a-InGaZnO (In:Ga:Zn = 5:1:6), Zn atom (bonded to 4 O; 3.44 Å from the defect) at interstitial H (charge -1; as H on metal; nearest metals Zn at 1.7 Å, In at 2.0 Å, In at 2.8 Å, In at 3.0 Å and Zn at 3.1 Å) / HSE06 on r²SCAN geometries (remark: such values missed their lab check; a learned potential made the glass; usually not the lowest form at this charge) / quadrupole coupling C_Q of ⁶⁷Zn: 17.5 MHz
a-InGaZnO (In:Ga:Zn = 1:2:1), Zn atom (neighbours O at 1.91, 1.95 and 2.00 Å; H at 1.70 Å; nearest metal Ga at 2.85 Å; 1.7 Å from the defect) at an O vacancy holding one H (charge +1; as H on metal; the missing O was bonded to 1 Ga and 3 Zn; nearest metals Zn at 1.7 Å, Zn at 1.9 Å, Zn at 2.1 Å, Ga at 2.7 Å and In at 3.5 Å) / HSE06 on r²SCAN geometries (remark: such values missed their lab check; a learned potential made the glass) / quadrupole coupling C_Q of ⁶⁷Zn: 19.5 MHz / field-gradient asymmetry η: 0.87